Calculated properties

At the LDA level, trigonal Na3ClBr2 [P-3m1, no. 164] shows a Debye temperature (elastic) of 256.1 K.
At the r2SCAN level, hexagonal Rb2AgCuTe2 [P-6m2, no. 187] (fixed K2AgCuTe2 cell) shows a Debye temperature (elastic) of 207.8 K.
At the PBEsol level, orthorhombic Pd4AgGa [Cmmm, no. 65] shows a Debye temperature (elastic) of 271.3 K.
According to SevenNet-l3i5 (machine-learned potential), La4CoBi2 [Cmmm] (remark: doubtful: it relaxed to a cell whose proportions differ from the given one's by over 8%) has a Debye temperature (elastic) of 139.1 K.
According to r2SCAN, hexagonal La3CuHfS7 [P6_3, no. 173] (remark: doubtful: it relaxed to a cell whose proportions differ from the given one's by over 8%) has a Debye temperature (elastic) of 221.1 K.
At the PBEsol level, SrAsP2 [P-1] (on the lattice of BaAsP2) shows a Debye temperature (elastic) of 255.5 K.
According to PBEsol, monoclinic Au8Zn2Mg [C2/m, no. 12] has a Debye temperature (elastic) of 193.4 K.
According to PBEsol, monoclinic Sr2YScPd4Zn4 [C2/m, no. 12] has a Debye temperature (elastic) of 207.0 K.